Computed values

Task: estimate the r2SCAN meta-GGA result for Ca2MgCu2 (space group C2/c).
Answer: copper 3d occupation number per atom 9.9 and normalized first moment of the occupied Cu 3d projected density of states about EF -3.02 eV

Q: What does r2SCAN+rVV10 give for CoTaTe5 (space group Cmcm)?
A: The tellurium 5p occupation number per atom is 4.1 and the normalized first moment of the occupied Te 5p projected density of states about EF is -3.04 eV.

Task: estimate the r2SCAN+rVV10 result for NaSr2PuTe4 (space group P2/m).
Answer: plutonium 6d occupation number per atom 2.1, plutonium 5f occupation number per atom 5.3, occupied Pu 5f band centre relative to the VBM -0.82 eV, tellurium 5s occupation number per atom 1.7, occupied Te 5s band centre relative to the VBM -10.17 eV and tellurium 5p occupation number per atom 5.0

Task: estimate the r2SCAN meta-GGA result for RhSBr (space group F-43m).
Answer: rhodium 4d occupation number per atom 7.9, occupied Rh 4d band centre relative to the VBM -2.14 eV, sulfur 3p occupation number per atom 4.2, occupied S 3p band centre relative to the VBM -3.41 eV, bromine 4p occupation number per atom 5.3 and occupied Br 4p band centre relative to the VBM -3.25 eV